Computed values

Compound & Space group & Case & Method & Remark & Result \\
\hline
BN & F-43m & interstitial F & DD-RSH-CAM & a lower state may be missing; this method missed its lab check & highest stable charge 1 e; lowest stable charge -1 e \\
tetragonal perovskite BaTiO3 & - & C at the Ba position (C_Ba) & DFT-HSE06 & the perfect host is probably unstable at 0 K; a further charge may be stable & highest stable charge 2 e; lowest stable charge 0.00 e \\
C & Fd-3m & Cr interstitial (Cr_i) & DD-RSH-CAM & a lower state may be missing; this method missed its lab check & highest stable charge 2 e \\
zinc-blende Ge0.5Si0.5 & - & I at the Ge position (I_Ge) & r2SCAN with HSE06 band edges & - & highest stable charge 2 e \\
zinc-blende GaAs & F-43m & Pt at the Ga position (Pt_Ga) & DD-RSH-CAM & - & highest stable charge 1 e; lowest stable charge -2 e \\
ordered Hf0.5Zr0.5O2 & P-1 & Al at the Zr position (Al_Zr), alloy with an ordered atomic arrangement & DFT-HSE06 & not checked against measurements & highest stable charge 1 e; lowest stable charge -1 e \\
Ge-I & - & substitutional Sb (Sb_Ge) & r2SCAN with HSE06 band edges & this method missed its lab check & highest stable charge 1 e; lowest stable charge 0.00 e \\
monoclinic Ga2O3 & - & Cl at the O position (Cl_O), 4i Wyckoff site, 3 Ga neighbours, mean distance 1.91 Å & r2SCAN with HSE06 band edges & a further charge may be stable; this method missed its lab check & highest stable charge 1 e; lowest stable charge 0.00 e \\
cubic AlAs & - & B interstitial (B_i) & DFT-HSE06 & a lower state may be missing; the guest may have taken a host atom's site; this method missed its lab check & highest stable charge 3 e \\